Simulation summary

formula; space group; system; functional; result
Pd3Al; Pm-3m; -; DFT (PBEsol); volume 14.3 Å³ per atom
Hf-V-Fe-W compound Hf4V3Fe3W2; R-3m, no. 166; -; BEEF-vdW; magnetic moment 0.30 μB per atom
V2Pt9Ag; P4/mmm; -; v2-sregTM; "density of states within about 0.4 eV of the Fermi level 0.906 states/eV per atom; spin polarisation near the Fermi level 28.90 %; largest spin moment on one atom 0.931 μB"
zirconium monosulfide; P4/nmm, no. 129; -; LAK; density of states within about 0.4 eV of the Fermi level 0.587 states/eV per atom
RbLiSnF6 (rubidium lithium tin fluoride); P312, no. 149; -; r2SCAN+SOC; electron effective mass 0.75 electron masses
antiperovskite Yb3SnO; Pm-3m, no. 221; -; rev-vdW-DF2; density of states within about 0.4 eV of the Fermi level 0.066 states/eV per atom
Ag-Sn compound Ag3Sn; I4/mmm, no. 139; (100) facet, slab thickness = 4.2 Å; r2SCAN+D3(BJ)-ATM; surface energy 0.96 J/m²
Se2S; P1, no. 1; -; DD-r2SCANH; "theoretical widest gap near the Fermi level 2.369 eV; theoretical gap between filled and empty levels 2.369 eV"
CsRbTe3 (cesium rubidium telluride); Cmc21, no. 36; (110) facet, slab thickness = 6.8 Å; AM05; electron affinity 2.43 eV
Ga5As2Sb3 (100) surface; I-4m2, no. 119; slab thickness = 8.4 Å; r2SCAN meta-GGA; ionization energy 4.76 eV
Ru-Fe-Ir compound RuFeIr4; Pmmm, no. 47; (110) facet, slab thickness = 8.7 Å; r2SCAN meta-GGA; work function 5.36 eV
CsTlTe (cesium thallium telluride); P3m1, no. 156; Zn_Tl defect, 1 of 9 replaced; DFT (PBEsol); "theoretical widest gap near the Fermi level 1.045 eV; theoretical gap between filled and empty levels 0.000 eV"